Simulation summary

HSE06 predicts that Ag(i) in a-Al50N50 (averaged over sites) (remark: this method missed its lab check in oxides; a learned potential made the glass; only 2 of 6 sites gave a value) has a vertical level above valence band (charge +3 to +2) of 0.87 eV, a vertical level below conduction band (charge +3 to +2) of 2.58 eV, a vertical level above valence band (charge +2 to +3) of -0.82 eV and a vertical level below conduction band (charge +2 to +3) of 4.30 eV.